crystal, space group, theory, result
BaNiRuAs2, "I-4m2, tetragonal", DFT (r2SCAN), average Bader volume per Ba atom 26.2 Å³; average Bader volume per Ni atom 13.2 Å³; average Bader volume per Ru atom 18.3 Å³; average Bader volume per As atom 22.9 Å³
SrNiCuSi, "P-3m1, trigonal", DFT (r2SCAN), V/N 18.9 Å^3/atom
LaCeGeCl2, "P3m1, trigonal", r²SCAN+rVV10, V/N 28.8 Å^3/atom
SrAu2Al3, "C2/m, monoclinic", DFT (r2SCAN), bare plasma frequency ω_pl 4.36 eV; root-mean-square Fermi velocity 6.27 ×10⁵ m/s; electrical resistivity times electron MFP 17.8 ×10⁻¹⁶ Ω m²; lowest free-carrier plasma energy 3.31 eV; maximum plasma frequency 5.66 eV; ρ_0λ along the best axis 11.4 ×10⁻¹⁶ Ω m²